Formula, Space group, System, Method, Remark, Directional harmonic mean hole mass ⟨1/m_h*⟩⁻¹ [mₑ]
In4 S1 Se2 Te1, -, atomically thin sheet, r2SCAN meta-GGA, -, 0.276
Ge1 S4 Se4 Sn2 Ti1, "C2, no. 5", -, DFT (PBEsol), -, 0.667
Ag1 P2, "P2_1/c, no. 14", (001) plane strained biaxially by -1%, PBEsol+D3, -, 0.302
C1 O3 Zn1, "R-3c, no. 167", keeping the CdCO3 lattice, DFT (PBEsol), doubtful, 2.293